DFT results

PBEsol ΔSCF on r²SCAN+rVV10 geometries predicts that a surface Al atom (bonded to 3 N, and to Cl of the adsorbate; 0.1 Å above the adsorbate-free surface's top heavy atom) beside reacted Cl2 (split into Cl (on Al) and Cl (on N)) on clean (10-10) surface of AlN (adsorbate coverage of 1.08 per nm²) (remark: its lab check passed, but had no case like this; its calibration, in a metal, may not carry over; other products may be lower) has a core-level Al 2p3/2 binding energy (from the vacuum level of the adsorbate-free surface, calibrated to one measured line) of 78.49 eV.
r²SCAN ΔSCF on r²SCAN+rVV10 geometries gives a surface Al atom (bonded to 6 Ru and 3 Al, and to C and 2 Co of the adsorbate; level with the adsorbate-free surface's top heavy atom) beside intact adsorbed dicobalt hexacarbonyl tert-butylacetylene on bare RuAl(110) (coverage 1.00 per nm²) (remark: its lab check passed, but had no case like this; partly dissociated, with a bond stretched by over 18%; its calibration, in a metal, may not carry over; at best metastable, as a reacted form is lower) a core-level Al 2p3/2 binding energy (from the Fermi level, calibrated to one measured line) of 72.11 eV.
r²SCAN ΔSCF on r²SCAN+rVV10 geometries predicts that an Al atom (bonded to 3 Cl, and to O of the surface) of intact adsorbed AlCl3 on non-crystalline Si2N2O with 1.7 NH2, 3.4 OH and 3.4 NH terminations per nm² (adsorbate coverage of 0.85 per nm²) (remark: its lab check passed, but had no case like this; one small patch, and a learned potential made the glass; the surface is metastable, as it has a lower form; its calibration, in a metal, may not carry over; a bond of the surface opens) has a core-level Al 2p3/2 binding energy (from the vacuum level of the adsorbate-free surface, calibrated to one measured line) of 79.03 eV.
r²SCAN ΔSCF on r²SCAN+rVV10 geometries gives an Al atom (bonded to C and 2 Cl, and to O of the surface) of intact adsorbed AlMeCl2 on (101)-oriented α-cristobalite SiO2 with surface concentrations of 2.4 × 10¹⁴ OSi(CH3)3/cm² and 2.4 × 10¹⁴ OH/cm² (adsorbate coverage of 0.61 per nm²) (remark: its lab check passed, but had no case like this; one of several forms of this termination; its calibration, in a metal, may not carry over) a core-level Al 2p3/2 binding energy (from the vacuum level of the adsorbate-free surface, calibrated to one measured line) of 79.41 eV.
PBEsol ΔSCF on r²SCAN+rVV10 geometries predicts that an Al atom (in C2H6Al; bonded to 2 C, and to 3 Mo of the surface) of the adsorbed product of the step AlHMe2 → AlMe2* + H* on pristine Mo(110) (adsorbate coverage of 0.89 per nm²) (remark: its lab check passed, but had no case like this; its calibration, in a metal, may not carry over; the product may have lower forms) has a core-level Al 2p3/2 binding energy (from the Fermi level, calibrated to one measured line) of 72.30 eV.
HSE06 ΔSCF on r²SCAN+rVV10 geometries gives an Al atom (bonded to 3 C, and to O of the surface) of intact adsorbed AlEt3 on clean monoclinic ZrO2(-111) surface (adsorbate coverage of 0.75 per nm²) (remark: its lab check passed, but had no case like this; its calibration, in a metal, may not carry over) a core-level Al 2p3/2 binding energy (from the vacuum level of the adsorbate-free surface, calibrated to one measured line) of 77.12 eV.
HSE06 ΔSCF on r²SCAN+rVV10 geometries predicts that an Al atom (in C4H10AlO; bonded to O and C, and to Ge of the surface) of the adsorbed product of the step Ge-H* + AlMe2(OiPr) → Ge-AlMe(OiPr)* + CH4 on Ge(100)-(2×1), with one H on each dimer atom (coverage 0.78 per nm²) (remark: its lab check passed, but had no case like this; its calibration, in a metal, may not carry over; the product may have lower forms) has a core-level Al 2p3/2 binding energy (from the vacuum level of the adsorbate-free surface, calibrated to one measured line) of 78.13 eV.
RPBE ΔSCF on r²SCAN+rVV10 geometries gives a surface Al atom (bonded to 6 Al, and to N of the adsorbate; 0.5 Å above the adsorbate-free surface's top heavy atom) beside intact adsorbed SiH3(NMe2) on pristine Al(111) (adsorbate coverage of 0.91 per nm²) (remark: its lab check passed, but had no case like this) a core-level Al 2p3/2 binding energy (from the Fermi level, calibrated to one measured line) of 73.12 eV and a core-level Al 2p3/2 binding-energy shift (relative to the substrate's own line) of 0.48 eV.
HSE06 ΔSCF on r²SCAN+rVV10 geometries predicts that an Al atom (bonded to 3 Cl, and to 2 N and Ga of the surface) of intact adsorbed AlCl3 on clean (10-10) surface of GaN (adsorbate coverage of 1.01 per nm²) (remark: its lab check passed, but had no case like this; its calibration, in a metal, may not carry over; at best metastable, as a reacted form is lower) has a core-level Al 2p3/2 binding energy (from the vacuum level of the adsorbate-free surface, calibrated to one measured line) of 80.02 eV.
PBEsol ΔSCF on r²SCAN+rVV10 geometries predicts that a surface Al atom (bonded to 3 O, and to F of the adsorbate; 0.2 Å above the adsorbate-free surface's top heavy atom) beside intact adsorbed CH3F on clean α-Al2O3(0001) (adsorbate coverage of 0.73 per nm²) (remark: its lab check passed, but had no case like this; its calibration, in a metal, may not carry over) has a core-level Al 2p3/2 binding energy (from the vacuum level of the adsorbate-free surface, calibrated to one measured line) of 78.80 eV.
r²SCAN ΔSCF on r²SCAN+rVV10 geometries predicts that an Al atom (bonded to O and 2 C, and to O of the surface) of intact adsorbed AlMe2(OiPr) on bare monoclinic HfO2(001) (coverage 0.95 per nm²) (remark: its lab check passed, but had no case like this; the surface is metastable, as it has a lower form; its calibration, in a metal, may not carry over; at best metastable, as a reacted form is lower; a bond of the surface opens) has a core-level Al 2p3/2 binding energy (from the vacuum level of the adsorbate-free surface, calibrated to one measured line) of 78.45 eV.
r²SCAN ΔSCF on r²SCAN+rVV10 geometries gives an Al atom (in C2H5Al; bonded to C, and to 3 O of the surface) of the adsorbed product of the step O-H* + O-AlEt2* → (O)2AlEt* + C2H6 (earlier: AlEt3 monomer binds at O-H and loses Et as C2H6) on amorphous Ta2O5 with a surface OH density of 4.7 nm⁻² (adsorbate coverage of 0.79 per nm²) (remark: its lab check passed, but had no case like this; one small patch, and a learned potential made the glass; the surface is metastable, as it has a lower form; its calibration, in a metal, may not carry over; the product may have lower forms) a core-level Al 2p3/2 binding energy (from the vacuum level of the adsorbate-free surface, calibrated to one measured line) of 78.40 eV.